Calculations on a neutral Sr-site vacancy (V<sub>Sr</sub>) in SrPt<sub>2</sub>GaGe (P4/nmm, tetragonal) (30-atom cell, from the pure elements) with DFT-r2SCAN yield an energy of formation of 3.61 eV.

Calculations on Zr3S3Se2Te (Cm) with DFT (LDA) yield a DOS near E<sub>F</sub> (about ±0.2 eV) of 0.117 states/eV per atom.

Calculations on a (100) slab of trirutile WV<sub>2</sub>O<sub>6</sub> (4.6 Å film) with DFT-HSE06 yield a net spin moment of 0.44 μB per atom.

With DFT-PBEsol, we obtain for Y5SiSe4 (I4/m) a DOS near E<sub>F</sub> (about ±0.4 eV) of 0.404 states/eV per atom.